First-principles data

1. Sr3(SH)4S [P-3m1]: r²SCAN+rVV10 calculated band gap 3.45 eV
2. palladium phosphide PdP4 [P2_1/c]: DFT (r2SCAN) maximum ρλ over the transport axes 22.3 ×10⁻¹⁶ Ω m²